crystal	symmetry	method	absorption of a small sphere in water (400 to 700 nm) [μm²/μm³]	absorption of a small sphere in water (700 to 1350 nm) [μm²/μm³]
orthorhombic YPd$_{2}$	Cmcm, No. 63	DFT-r2SCAN	16	7.3